DFT results

## Fr2KI3 (space group P-3m1), migration of the potassium vacancy, ion charge: 1, path: the easiest
HSE06 on a learned potential's paths results
migration barrier: 0.66 eV

## HfO2, H migration by the interstitial mechanism, monoclinic, charge -1
r2SCAN results
remark: The r2SCAN search in the smaller supercell gave a path whose top lies 0.5 eV above this path's highest saddle in that same cell; this method missed its lab check
migration energy within the (1 0 0) plane: 1.63 eV

## zinc-blende ZnS, sulfur-vacancy-assisted migration of sulfur-site chlorine, +3 charge state
RPA+ on r²SCAN's orbitals results
remark: The guest and the vacancy have formal charges of one sign, so they may repel, and be kept together only by the definition; this method missed its lab check
activation energy for 3D migration: 1.47 eV

## hexagonal BN, chromium diffusing interstitially, neutral
HSE06 results
remark: At the highest saddle the closed shell isn't the lowest electronic state; If the spin changes on the way, to 4 unpaired electrons, the barrier in r2SCAN could be as low as 0.35 eV; If the spin changes on the way, to 4 unpaired electrons, the barrier in HSE06 could be as low as 0.19 eV; If the spin changes on the way, to 2 unpaired electrons, the barrier in r2SCAN in the smaller cell could be as low as 1.31 eV
migration barrier within the (0 0 1) plane: 2.22 eV

## rhombohedral LiTaO3, cobalt diffusing interstitially, +3 charge state
HSE06 results
remark: At the highest saddle the closed shell isn't the lowest electronic state; If the spin changes on the way, to 2 unpaired electrons, the barrier in r2SCAN could be as low as 1.93 eV; If the spin changes on the way, to 2 unpaired electrons, the barrier in HSE06 could be as low as 1.76 eV; If the spin changes on the way, to 4 unpaired electrons, the barrier in r2SCAN in the smaller cell could be as low as 2.35 eV
migration barrier for 3D diffusion: 2.96 eV

## rhombohedral YOF, indium diffusing interstitially, +1 charge state
r2SCAN results
migration barrier within the (0 0 1) plane: 1.46 eV
3D migration energy Em (upper bound): 2.78 eV

## hcp Ti, titanium-vacancy-assisted migration of titanium-site zirconium
r2SCAN results
migration barrier for 3D diffusion: 0.75 eV
highest transition state energy for dopant hopping: 0.29 eV
activation energy for diffusion: 2.91 eV
energy of vacancy formation: 2.34 eV
solute–vacancy pair binding energy (negative = repulsive): 0.18 eV
experiment: Ti (β, Im-3m): activation energy of diffusion 1.5351 eV (for Zr, above about 1200 C, radioactive tracer)

## zinc-blende GaSb, lithium diffusing interstitially, +1 charge state
RPA+ on HSE06's orbitals results
activation energy for 3D migration: 0.40 eV

## wurtzite GaN, tin diffusing interstitially, +4 charge state
HSE06 results
remark: In r2SCAN a form with the displaced host atom further from the guest, or the host further rearranged, lies up to 0.5 eV below the lowest compact form; this method missed its lab check
migration energy within the (0 0 1) plane: 2.07 eV

## zinc-blende InP, helium diffusing interstitially, neutral
CCSD(T) embedded in RPA+ results
remark: The region's orbitals weren't clearly set apart from the rest in both structures, so the two regions may not be alike
activation energy for 3D migration: 0.55 eV

## zinc-blende BAs, lithium diffusing interstitially, +1 charge state
CCSD(T) embedded in RPA+ results
remark: The region's orbitals weren't clearly set apart from the rest in both structures, so the two regions may not be alike; this method missed its lab check
activation energy for 3D migration: 1.40 eV

## monoclinic ZrO2, oxygen-vacancy-assisted migration of oxygen-site carbon, neutral
r2SCAN results
migration barrier along [0 1 0]: 2.55 eV
highest transition state energy for dopant hopping: 2.55 eV
(1 0 0) in-plane migration barrier (upper bound): 2.91 eV
3D migration energy Em (upper bound): 2.94 eV

## bixbyite In2O3, fluorine diffusing interstitially, -1 charge state
RPA+ on r²SCAN's orbitals results
remark: this method missed its lab check
activation energy for 3D migration: 1.79 eV

## wurtzite AlN, aluminum-vacancy-assisted migration of aluminum-site beryllium, -4 charge state
HSE06 results
remark: The guest and the vacancy have formal charges of one sign, so they may repel, and be kept together only by the definition
migration barrier within the (0 0 1) plane: 2.14 eV
highest transition state energy for dopant hopping: 1.82 eV

## Y3Al5O12, C migration by the interstitial mechanism, garnet, charge -2
HSE06 results
remark: this method missed its lab check
activation energy for 3D migration: 1.39 eV

## orthorhombic Si2N2O, iron diffusing interstitially, neutral, unpaired electrons: 2
RPA+ on r²SCAN's orbitals results
remark: this method missed its lab check
migration barrier along [0 0 1]: 0.46 eV

## bulk 2H-MoS2, sulfur-vacancy-assisted migration of sulfur-site chlorine, +1 charge state
r2SCAN results
remark: In r2SCAN, at the highest saddle, a mostly empty level lies below the host's valence edge, so the defect may not quite hold this charge there; this method missed its lab check
migration energy within the (0 0 1) plane: 2.83 eV

## β-Ga2O3, phosphorus diffusing interstitially, +5 charge state
RPA+ on HSE06's orbitals results
remark: In r2SCAN a form with the displaced host atom further from the guest, or the host further rearranged, lies up to 0.2 eV below the lowest compact form; this method missed its lab check
migration barrier along [0 1 0]: 2.39 eV

## θ-Al2O3, aluminum-vacancy-assisted migration of aluminum-site iron, -3 charge state, unpaired electrons: 5
r2SCAN results
migration barrier along [0 1 0]: 2.57 eV
highest transition state energy for dopant hopping: 1.97 eV
(1 0 0) in-plane migration barrier (upper bound): 2.88 eV
3D migration energy Em (upper bound): 2.93 eV

## Zr6Pt7Al16 (space group Fm-3m), aluminum diffusing interstitially, path: the easiest
r²SCAN on a learned potential's paths results
migration barrier: 6.28 eV

## zircon-type ZrSiO4, fluorine diffusing interstitially, -1 charge state
r2SCAN results
migration barrier along [0 0 1]: 0.13 eV
3D migration energy Em (upper bound): 0.38 eV

## ZnO, C migration by the interstitial mechanism, wurtzite, charge +4
RPA+ on r²SCAN's orbitals results
remark: this method missed its lab check
migration energy within the (0 0 1) plane: 1.49 eV

## LaMg9Rh3 (space group C2/m), magnesium diffusing interstitially, path: the easiest
r²SCAN on a learned potential's paths results
migration barrier: 0.13 eV

## epsilon-Ti2N (space group P42/mnm), N migration by the vacancy mechanism, path: the easiest
r²SCAN on a learned potential's paths results
migration barrier: 3.19 eV

## GaP (space group F-43m), Na migration by the interstitial mechanism, zinc-blende, charge +1
HSE06 results
migration barrier for 3D diffusion: 1.12 eV

## anatase TiO2, chlorine diffusing interstitially, -1 charge state
HSE06 results
migration barrier within the (0 0 1) plane: 0.57 eV

## Mg5TeSe4 (space group I-4m2), Mg migration by the interstitial mechanism, charge: 2, path: the easiest
HSE06 on a learned potential's paths results
migration barrier: 0.22 eV

## WS2, Au migration by the interstitial mechanism, bulk 2H, charge +1
r2SCAN results
remark: r2SCAN's barrier changed by -0.10 eV from the smaller supercell to the larger, so it may not be converged in the cell's size; this method missed its lab check
migration energy within the (0 0 1) plane: 0.29 eV

## diamond-cubic Si, calcium diffusing interstitially, +2 charge state
r2SCAN results
activation energy for 3D migration: 1.60 eV

## ordered crystalline InGaZnO4, antimony diffusing interstitially, +5 charge state
r2SCAN results
remark: In r2SCAN a form with the displaced host atom further from the guest, or the host further rearranged, lies up to 0.8 eV below the lowest compact form; The lowest form's or the saddle's largest moves, in the smaller cell and then in HSE06, add up to over 0.8 Å, so HSE06's value is less sure
migration barrier along [0 1 0]: 2.21 eV
(0 0 1) in-plane migration barrier (upper bound): 2.65 eV
3D migration energy Em (upper bound): 3.22 eV

## SrBi2O6 (space group P-31m), migration of the strontium vacancy, ion charge: 2, path: the easiest
HSE06 on a learned potential's paths results
migration barrier: 2.39 eV

## diamond-cubic Ge, silver diffusing interstitially, +1 charge state
HSE06 results
activation energy for 3D migration: 0.32 eV